Simulation summary

At the binary-encounter-Bethe (BEB) theory on Hartree-Fock orbitals with an ωB97M-V threshold level, gaseous Si(NMe2)(OMe)3 (name: (dimethylamino)trimethoxysilane) (remark: not checked against measurements) shows a rate coefficient for ionization by electron impact (Maxwell–Boltzmann distribution, k_BT_e = 2 eV) of 4.2e-16 m³/s, a rate coefficient for ionization by electron impact (Maxwell–Boltzmann distribution, k_BT_e = 3 eV) of 3.3e-15 m³/s, a rate coefficient for ionization by electron impact (Maxwell–Boltzmann distribution, k_BT_e = 5 eV) of 2.3e-14 m³/s and a rate coefficient for ionization by electron impact (Maxwell–Boltzmann distribution, k_BT_e = 10 eV) of 1.3e-13 m³/s.